With PBE0, we obtain for an aluminum atom occupying a thallium lattice site (AlTl) in Cl6 Pd1 Tl2 (Fm-3m) (site fraction 1/8) a calculated maximum gap around the Fermi energy of 2.563 eV and a calculated occupied-unoccupied gap of 2.563 eV.

With HSE06, we obtain for Ca2 O6 Sb1 Sc1 (P21/c) a calculated maximum gap around the Fermi energy of 5.782 eV and a calculated occupied-unoccupied gap of 5.782 eV.